When a neutral Pt vacancy (10-fold site) in HfPt2NiSi4 (Pm) (32-atom cell) is calculated with DFT (PBEsol), the avg. 1NN radial relaxation around the defect (+ outward, − inward) is -0.080 Å and the largest displacement magnitude among host-lattice atoms is 0.926 Å.
When neutral antisite Cs on the Rb sublattice (CsRb) (site 2 of 2) in ordered Cs0.2Rb0.8F (C2/m, #12) (30-atom cell) is calculated with HSE06 hybrid DFT, the avg. 1NN radial relaxation around the defect (+ outward, − inward) is 0.088 Å and the largest displacement magnitude among host-lattice atoms is 0.115 Å.
We ran r2SCAN meta-GGA on a neutral Mo-site vacancy (VMo) (site 1 of 3) in Mo5W6Nb (Immm, #71) (24-atom cell) and found that its avg. 1NN radial relaxation around the defect (+ outward, − inward) is -0.022 Å and its largest displacement magnitude among host-lattice atoms is 0.027 Å.
We ran r2SCAN meta-GGA on a neutral Ga vacancy (7-fold site) in BaCoGa4 (Pmma) (24-atom cell) and found that its avg. 1NN radial relaxation around the defect (+ outward, − inward) is -0.041 Å and its largest displacement magnitude among host-lattice atoms is 0.219 Å.
When a neutral Sc-on-Zn antisite in ScAg2Zn (P4mm) (32-atom cell) is calculated with r2SCAN meta-GGA, the avg. 1NN radial relaxation around the defect (+ outward, − inward) is 0.029 Å and the largest displacement magnitude among host-lattice atoms is 0.190 Å.
We ran r2SCAN meta-GGA on a neutral Y-site vacancy (VY) (14-fold site) in Y4O (Pm-3m, #221) (35-atom cell) and found that its avg. 1NN radial relaxation around the defect (+ outward, − inward) is 0.483 Å and its largest displacement magnitude among host-lattice atoms is 0.663 Å.
When a neutral Co-site vacancy (VCo) in CoFeBaP2 (I-4m2, #119) (25-atom cell) is calculated with r2SCAN meta-GGA, the avg. 1NN radial relaxation around the defect (+ outward, − inward) is -0.130 Å and the largest displacement magnitude among host-lattice atoms is 0.148 Å.
We ran r2SCAN meta-GGA on a neutral Co vacancy (site 2 of 2) in Sc5Co2Au (Fmmm) (32-atom cell) and found that its avg. 1NN radial relaxation around the defect (+ outward, − inward) is 0.007 Å and its largest displacement magnitude among host-lattice atoms is 0.295 Å.
We ran r2SCAN meta-GGA on a neutral O vacancy in Sr2FeTaO6 (Fm-3m) (30-atom cell) (remark: not the ground state) and found that its avg. 1NN radial relaxation around the defect (+ outward, − inward) is 0.025 Å and its largest displacement magnitude among host-lattice atoms is 0.193 Å.
When a neutral Au-site vacancy (VAu) in Zn2Au2Mg3 (Cmmm, #65) (28-atom cell) is calculated with r2SCAN meta-GGA, the avg. 1NN radial relaxation around the defect (+ outward, − inward) is 0.022 Å and the largest displacement magnitude among host-lattice atoms is 0.364 Å.
We ran r2SCAN meta-GGA on a neutral In-site vacancy (VIn) (site 4 of 5) in ordered In2.5Al0.5NAs2 (P3m1, #156) (36-atom cell) and found that its avg. 1NN radial relaxation around the defect (+ outward, − inward) is -0.448 Å and its largest displacement magnitude among host-lattice atoms is 0.479 Å.
We ran r2SCAN meta-GGA on neutral antisite Ba on the Ca sublattice (BaCa) in Ca4Sr4Ba (I4/mmm, #139) (27-atom cell) and found that its avg. 1NN radial relaxation around the defect (+ outward, − inward) is 0.053 Å and its largest displacement magnitude among host-lattice atoms is 0.068 Å.
When a neutral Ti-site vacancy (VTi) (10-fold site) in Co5Ti3 (Pbam, #55) (32-atom cell) is calculated with r2SCAN meta-GGA (remark: doubtful), the avg. 1NN radial relaxation around the defect (+ outward, − inward) is -0.278 Å and the largest displacement magnitude among host-lattice atoms is 2.194 Å.
We ran r2SCAN meta-GGA on a neutral Ni-site vacancy (VNi) (6-fold site) in Ni5AuTe8 (I-4m2, #119) (28-atom cell) and found that its avg. 1NN radial relaxation around the defect (+ outward, − inward) is -0.011 Å and its largest displacement magnitude among host-lattice atoms is 0.122 Å.
When neutral antisite Si on the S sublattice (SiS) (5-fold site) in Ca2SiS4 (Ama2, #40) (28-atom cell) is calculated with HSE06 hybrid DFT, the avg. 1NN radial relaxation around the defect (+ outward, − inward) is 0.167 Å and the largest displacement magnitude among host-lattice atoms is 0.291 Å.
When neutral antisite Sc on the Au sublattice (ScAu) in AuPdSc2 (P4/mmm, #123) (32-atom cell) is calculated with r2SCAN meta-GGA, the avg. 1NN radial relaxation around the defect (+ outward, − inward) is 0.110 Å and the largest displacement magnitude among host-lattice atoms is 0.240 Å.